r2SCAN meta-GGA gives Zn3CuO4 (Pm-3m) (remark: doubtful: it includes the strain energy of another functional's geometry) a mixing enthalpy with respect to Fm-3m ZnO and Fm-3m CuO of -0.032 meV atom⁻¹.